DFT results

HSE06 predicts that the (11-20) face of MgTlO6I in P312 (5.2 Å thick film) has an ionization energy of 8.49 eV. r2SCAN+SOC predicts that titanium at the niobium position in TaNbW2 in P4/mmm (1 in every 8 substituted) has a near-Fermi-level density of states (DOS, window half-width ≈ 0.4 eV) of 0.806 states/eV per atom. PBEsol predicts that S substituting for O in Fe3AuO in Cmcm (1 in 6) has a near-Fermi-level density of states (DOS, window half-width ≈ 0.4 eV) of 0.766 states/eV per atom, a spin polarization near the Fermi level of -47.52 %, a total spin moment ms of the cell of 49.98 μ_B and a largest local spin magnetic moment μ_spin of 2.841 μ_B. r2SCAN+SOC gives the (101) face of HfTi2Si2 in P4/mbm (9.0 Å thick film) a work function φ of 3.68 eV. PBEsol predicts that TiMoSi in P-62m has a K0 of 198 GPa. PBEsol predicts that arsenic at the silicon position (site 2 of 2) in LaThPt4Si4 in C2/m (1 in every 12 substituted) has a near-Fermi-level density of states (DOS, window half-width ≈ 0.4 eV) of 0.421 states/eV per atom. M06-SX predicts that ScPtAu in I4mm (remark: doubtful: differences from other cells or methods may come from unequal k-meshes, smearings or other settings) has a near-Fermi-level density of states (DOS, window half-width ≈ 0.4 eV) of 0.350 states/eV per atom. HISS gives a 2D form of TaMo2S6 in Cm (1-layer slab) a work function φ of 6.24 eV. HSE06 predicts that AuCuGe4P4 in P2/c has a calculated bandgap energy of 0.00 eV. PBEsol predicts that NbCoP in Pnma has a ΔHf of -1.02 eV atom⁻¹. MN15-L gives AuIn2 in Fm-3m a near-Fermi-level density of states (DOS, window half-width ≈ 0.4 eV) of 0.313 states/eV per atom. PBEsol predicts that CsZnInP2 in C2/m (remark: without LO-TO splitting) has a top zone-centre optical mode of 336 cm-1. BEEF-vdW predicts that RuBiO4 in P2_1/c has a near-Fermi-level density of states (DOS, window half-width ≈ 0.4 eV) of 0.613 states/eV per atom. HSE06 gives PtSeTe in C2/m a near-Fermi-level density of states (DOS, window half-width ≈ 0.2 eV) of 0.269 states/eV per atom. MACE-MPA-0 (machine-learned potential) predicts that the (11-20) face of B5P2AsSb2 in R3m (3.4 Å thick film) has a γ_surf of 0.61 J m-2. HSEsol predicts that a neutral antimony antisite on the scandium site (site 1 of 2) in a sheet of Sc2Bi2Sb2Te9 (30-atom simulation cell) (remark: doubtful) has an electron affinity (EA) of 4.16 eV.